{"compound": "Hf₄ZrSe₅Te₅", "space_group": "P3m1, no. 156", "system": "point defect V_Se⁰ (site 3 of 5), 45-atom supercell, elemental reference states", "method": "PET-OMAD-S (machine-learned potential)", "remark": "doubtful: it includes the strain energy of another functional's geometry", "defect formation enthalpy ΔHf [eV]": 3.05}
{"compound": "Cd₄ZnSeTe₄", "space_group": "Cm, no. 8", "system": "point defect V_Te⁰ (site 3 of 4), supercell size: 30 atoms", "method": "PBEsol", "mean radial displacement of the defect's first coordination shell (positive outward) [Å]": -0.416, "maximum host-atom displacement [Å]": 0.743}
{"compound": "Li₂S (dilithium sulfide)", "space_group": "Pnma, no. 62", "system": "(010) face, d_slab = 7.5 Å", "method": "rVV10", "ionization energy [eV]": 4.89}
{"compound": "SrTa3O6", "space_group": "R3m", "system": "neutral Ta vacancy, 50-atom cell", "method": "PBEsol", "density of states within about 0.4 eV of the Fermi energy [states/eV per atom]": 0.382}
{"compound": "Pt₄AgZn₅", "space_group": "P4/mmm, no. 123", "method": "MS-PBEl", "density of states within about 0.2 eV of the Fermi energy [states/eV per atom]": 0.235}
{"compound": "Cs₂AgCl₇", "space_group": "I4/mmm, no. 139", "method": "HSE06", "volume [Å³ per atom]": 33.0}
{"compound": "Mn₃Ge", "space_group": "P6₃/mmc, no. 194", "system": "point defect Si_Ge, 1 of 6 replaced", "method": "HSE06", "density of states within about 0.4 eV of the Fermi energy [states/eV per atom]": 0.499, "spin polarization ratio near the Fermi energy [%]": -53.38, "net μ_spin per cell [Bohr magnetons]": 74.71, "highest spin moment of any atom [Bohr magnetons]": 4.250}
{"compound": "AuSnSb₂", "space_group": "I-42d, no. 122", "system": "point defect Oᵢ⁰, supercell size: 32 atoms", "method": "r2SCAN", "maximum host-atom displacement [Å]": 0.493}
{"compound": "V4Pd5", "system": "(001) film, about 7 Å thick, with Ni for the outermost Pd", "method": "PBEsol", "mean distance to the closest neighbouring atom [Å]": 2.456, "z_max − z_min of the atomic positions [Å]": 5.165, "minimum distance d_min from a substitution site to any atom in the rest of the slab [Å]": 2.453}
{"compound": "Li3Ag6Au2", "space_group": "C2/m", "method": "PET-OMAD-S (machine-learned potential)", "arithmetic mean of the Voigt and Reuss shear moduli [GPa]": 32.48, "Hill-averaged Young's modulus [GPa]": 86.46, "highest zone-center phonon frequency of the computed cell [cm⁻¹]": 337.9, "formation energy referenced to the C2/m phases of Li₃Au₈ and Li₃Ag₈ [meV per atom]": -18.52, "Poisson's ratio νH in the Hill approximation": 0.331, "longitudinal wave speed cL in a polycrystal [km/s]": 3.576}
{"compound": "BaSrCrO₄", "space_group": "P2₁/m, no. 11", "method": "HSE06", "ΔHf [eV/atom]": -2.55}
{"compound": "Ti₂In₃", "space_group": "P4/m, no. 83", "system": "point defect Ta_Ti, 1 of 12 replaced", "method": "PBEsol", "substitutional energy [eV]": 0.92}
{"compound": "Ta₄InC₂As", "space_group": "P-6m2, no. 187", "system": "point defect In_As⁰, 32-atom supercell, elemental reference states", "method": "r2SCAN-L", "remark": "doubtful: it includes the strain energy of another functional's geometry", "defect formation enthalpy ΔHf [eV]": 2.13}
{"compound": "Mn₃B₂", "space_group": "P4/mbm, no. 127", "method": "PBEsol+DMFT", "maximum dynamically screened moment of a d shell in the paramagnetic state [Bohr magnetons]": 1.385, "maximum short-time (τ = 0) d-shell moment [Bohr magnetons]": 2.353}
{"compound": "SrLa₂P", "space_group": "R3m, no. 160", "method": "MACE-MPA-0 (machine-learned potential)", "remark": "without LO-TO splitting", "highest optical phonon frequency at Γ [cm⁻¹]": 254}
{"compound": "Ge₄Sb₂Te₅Se", "space_group": "Pm, no. 6", "method": "HISS+SOC", "density of states within about 0.4 eV of the Fermi energy [states/eV per atom]": 0.197}
{"compound": "LaYRh₂Ge₄", "space_group": "C2/m, no. 12", "method": "r2SCAN", "b lattice parameter [Å]": 8.925, "lattice constant c [Å]": 4.360}
{"compound": "ScSeS", "space_group": "P-1, no. 2", "method": "HSE06", "volume [Å³ per atom]": 21.4}
{"compound": "Cu₄Zn₈Sn", "space_group": "C2/m, no. 12", "system": "point defect Cd_Zn (14-fold site), 1 of 16 replaced", "method": "r2SCAN", "density of states within about 0.4 eV of the Fermi energy [states/eV per atom]": 0.284}
{"compound": "Al₂CO (aluminium monoxycarbide)", "space_group": "I-42d, no. 122", "system": "(110) face, d_slab = 4.7 Å", "method": "HSE06", "computed smallest valence-to-conduction band gap at the same k-point [eV]": 1.707}
{"compound": "chalcopyrite AISe", "space_group": "I-42d, no. 122", "system": "point defect Ni_Ag, 1 of 8 replaced", "method": "PBEsol", "net μ_spin per cell [Bohr magnetons]": 1.076, "highest spin moment of any atom [Bohr magnetons]": 0.720}
{"compound": "wolframite-type gallium orthotantalate", "system": "point defect Ag_Ga, 1 of 4 replaced", "method": "r2SCAN", "substitutional energy [eV]": 6.15}
{"compound": "VRh3", "space_group": "P63/mmc", "system": "(0001) surface, 10.7 Å film", "method": "HSE12", "remark": "doubtful: it includes the strain energy of another functional's geometry", "E_surf [J m-2]": 2.64}
{"compound": "MgZn₅SSe₅", "space_group": "Pm, no. 6", "system": "point defect V_Se⁰ (site 3 of 5), 24-atom supercell, elemental reference states", "method": "LDA", "remark": "doubtful: it includes the strain energy of another functional's geometry", "defect formation enthalpy ΔHf [eV]": 4.26}